Simulation summary

## Mo3RuIrPt [Amm2], +1.2% uniaxial strain along [001]
r2SCAN results
distance from Pt to its farthest first-shell neighbor: 2.872 Å
average Poisson strain: -0.352 %

## Au1 Cu1 Fe2 O4 [P-6m2], +2.4% (0001) biaxial strain
HSE12 results
maximum local spin moment: 4.269 μ_B

## Hg2 S3 Se3 Zn4 [P3m1]
PBEsol results
average electron effective mass: 0.06 mₑ

## Ni1 Se4 W1 [P2/c], ε_[100] = +0.75%, uniaxial
LDA results
D(E) averaged from about 0.4 eV below to about 0.4 eV above E_F: 0.668 states/eV per atom

## C13H10N4S5 [C2], at 1 GPa
rVV10 results
remark: without LO-TO splitting
highest-frequency Γ mode without LO–TO splitting: 3276 cm-1

## Ag2 Al1 In1 Sc4 [R-3m]
r2SCAN results
formation energy from the elements: -0.42 eV atom⁻¹

## CsCl-type ThBi
HSE06 results
remark: doubtful: it includes the strain energy of another functional's geometry
energy per atom referenced to the R-3m atomic arrangement: -376.8 meV per atom

## Be2 Pb5 S5 Se2 [Cm]
SevenNet-l3i5 (machine-learned potential) results
bulk modulus B_0: 17 GPa

## Cd3 Se5 Te1 Zn3 [P3m1], -0.8% (0001) biaxial strain
HSE06 results
V/N: 26.7 Å3/atom

## Au1 Ni3 Sn3 [Cm]
PBEsol results
D(E) averaged from about 0.2 eV below to about 0.2 eV above E_F: 0.460 states/eV per atom

## ZrRhGa [P-6m2]
r2SCAN+SOC results
calculated E_g: 0.00 eV

## lead hafnium oxide (PbHfO3) [P4mm]
PBEsol results
orientationally averaged effective hole mass (harmonic average): 0.554 mₑ